Simulation summary

Formula; Method; Remark; Reaction threshold energy from thermochemistry at 0 K [eV]
the gas-phase dissociative ionization e⁻ + Nb(NtBu)(NEt2)3 → Nb(NtBu)(NEt2)2⁺ (rearranged) + NEt2 + 2 e⁻; PBE0-D3(BJ)//ωB97X-D3(BJ); not checked against measurements; 8.91